compound  space group  functional  remark  surface energy γ [J/m²]
SiAs4Se8(110) surface  F-43m  r2SCAN+rVV10  perhaps lowered by a distortion  0.27